ZrCoGe (zirconium cobalt germanide) (space group No. 62) by r2SCAN => volume 15.3 Å^3/atom
CsRbOsO4 (cesium rubidium osmium oxide) (space group No. 82), (100) face, 6.6 Å slab by HSEsol+SOC => EA 1.84 eV